{"compound": "Hf2Ta3NbC6", "space_group": "P-3m1", "method": "HSE", "theoretical band gap [eV]": 0.00}
{"compound": "trigonal InGaAlAs₃", "space_group": "No. 156", "system": "-3% [0001] uniaxial strain", "method": "r2SCAN+D3(BJ)", "total energy per atom referenced to zero strain [meV per atom]": 9.023, "σ (uniaxial, tension positive) [GPa]": -3.871}
{"compound": "3R-molybdenum(IV) selenide", "system": "+0.5% [1-100] uniaxial strain", "method": "HSE06+D3", "lowest q = 0 optical phonon frequency ν_opt (minus sign if imaginary) [cm⁻¹]": 177.5}
{"compound": "tetragonal Be₂SnGeAs₄", "space_group": "No. 82", "system": "under biaxial strain of +1% in the (001) plane", "method": "HSE", "strain perpendicular to the (001) plane [%]": -0.739}
{"compound": "tetragonal SrScGa", "space_group": "No. 129", "method": "GGA-PBEsol", "atomic volume [Å^3/atom]": 27.7}
{"compound": "triclinic Mg₂Be₄SeS₅", "space_group": "No. 1", "method": "GGA-PBEsol", "static dielectric constant κ": 7.8}
{"compound": "tetragonal Rb₅BrI₄", "space_group": "No. 139", "method": "r²SCAN", "reciprocal of the direction-averaged inverse hole effective mass [m0]": 1.422}
{"compound": "tetragonal CaLaPd", "space_group": "No. 107", "method": "GGA-PBEsol", "bulk modulus B0 [GPa]": 35}
{"compound": "orthorhombic BaNiO₂", "space_group": "No. 63", "system": "under +2.4% shear between [001] and [010]", "method": "rigid-ion Morse (force field)", "remark": "doubtful: it relaxed to a cell whose proportions differ from the given one's by over 8%", "lowest q = 0 optical phonon frequency ν_opt (minus sign if imaginary) [cm⁻¹]": 52.66}
{"compound": "monoclinic InGaAl₂Sb₃As", "space_group": "No. 8", "method": "OFR2", "electronic DOS in a window of about ±0.4 eV centered on the Fermi energy [states/eV per atom]": 0.457}
{"compound": "tetragonal TaRh₂Al", "space_group": "No. 123", "method": "GGA-PBEsol", "θD from elastic constants [K]": 427.8}
{"compound": "tetragonal Ga₃BP₄", "space_group": "No. 115", "system": "under biaxial strain of +0.75% in the (001) plane", "method": "QSGW", "theoretical band gap [eV]": 1.70}
{"compound": "KLiO", "space_group": "I4/mmm", "method": "LDA", "theoretical smallest direct gap [eV]": 1.549}
{"compound": "orthorhombic V₂TaSn", "space_group": "No. 63", "system": "ε_biax = -2.25% in the (001) plane, all other strains zero", "method": "BLYP", "electronic DOS in a window of about ±0.2 eV centered on the Fermi energy [states/eV per atom]": 0.889}
{"compound": "trigonal ZrTiO₂", "space_group": "No. 150", "method": "GGA-PBEsol", "atomic volume [Å^3/atom]": 11.4}
{"compound": "tetragonal Cd₄ZnS₅", "space_group": "No. 119", "method": "Stillinger-Weber (force field)", "elastic stiffness coefficient c44 [GPa]": 37.37, "VRH Poisson's ratio": 0.262, "polycrystalline longitudinal sound velocity [km s⁻¹]": 4.934, "polycrystalline transverse sound velocity [km s⁻¹]": 2.802, "θD from elastic constants [K]": 322.8}
{"compound": "rhombohedral Ga₃AlN₃P", "space_group": "No. 160", "method": "PET-OMat-S (machine-learned potential)", "remark": "without LO-TO splitting", "highest Γ-point phonon frequency [cm⁻¹]": 571}
{"compound": "orthorhombic Ca₂ThS₄", "space_group": "No. 65", "system": "-1.5% [001] uniaxial strain", "method": "GGA-PBEsol", "static dielectric constant κ": 11.8}
{"compound": "Li7O2I3", "space_group": "I4/mmm", "method": "GGA-PBEsol", "static refractive index n(0) averaged over directions": 2.079, "optical birefringence (extraordinary minus ordinary)": -0.006}
{"compound": "Hf2Rh", "space_group": "P-3m1", "method": "r²SCAN", "atomic volume [Å^3/atom]": 18.4}
{"compound": "orthorhombic CsRb₂MgBr₅", "space_group": "No. 71", "system": "ε_biax = +1.5% in the (100) plane, all other strains zero", "method": "GGA-PBEsol", "total energy per atom referenced to zero strain [meV per atom]": 1.970, "average in-plane normal stress (+ tensile, − compressive) [GPa]": 0.556}
{"compound": "trigonal InGa₃PSb₃", "space_group": "No. 156", "system": "ε = -3% along [1-100], all other strain components zero", "method": "r²SCAN", "remark": "without LO-TO splitting", "highest Γ-point phonon frequency [cm⁻¹]": 326}
{"compound": "monoclinic Ag₃PdNi", "space_group": "No. 10", "system": "external pressure of 4 GPa", "method": "EAM (force field)", "lowest q = 0 optical phonon frequency ν_opt (minus sign if imaginary) [cm⁻¹]": 51.05}
{"compound": "orthorhombic NaNO₂ (sodium nitrite)", "space_group": "No. 44", "method": "revPBE0", "theoretical band gap [eV]": 5.33, "experiment": "optical gap 3.14 eV (293 K)"}
{"compound": "tetragonal RhCo₃Zn₄", "space_group": "No. 123", "system": "at the lattice parameters of RhPt₃Zn₄", "method": "r²SCAN", "electronic DOS in a window of about ±0.2 eV centered on the Fermi energy [states/eV per atom]": 0.523, "spin polarization near the Fermi level [%]": -29.02, "largest atomic spin magnetic moment [Bohr magnetons]": 1.756}
{"compound": "orthorhombic CrIr", "space_group": "No. 51", "method": "AM05", "electronic DOS in a window of about ±0.2 eV centered on the Fermi energy [states/eV per atom]": 0.858, "Fermi velocity averaged over the Fermi surface [10⁵ m/s]": 3.904}
{"compound": "tetragonal Na₂ZnSnS₄", "space_group": "No. 121", "method": "r²SCAN", "atomic volume [Å^3/atom]": 24.8}
{"compound": "orthorhombic In₂Ga₂N₃As", "space_group": "No. 25", "method": "MS2", "electronic DOS in a window of about ±0.2 eV centered on the Fermi energy [states/eV per atom]": 0.105}
{"compound": "tetragonal Sr₂SnAgN", "space_group": "No. 123", "method": "PET-OMAD-S (machine-learned potential)", "atomic volume [Å^3/atom]": 24.1}
{"compound": "cubic FeGa", "space_group": "No. 221", "system": "at the lattice parameters of FeAl", "method": "SevenNet-0 (machine-learned potential)", "remark": "without LO-TO splitting", "highest Γ-point phonon frequency [cm⁻¹]": 179}
{"compound": "famatinite-type In₃GaAs₄", "method": "r²SCAN", "formation energy per atom [eV/atom]": -0.40}
{"compound": "orthorhombic RbHS (rubidium bisulfide)", "space_group": "No. 36", "system": "external pressure of 3 GPa", "method": "DD-r2SCANH", "theoretical band gap [eV]": 6.34}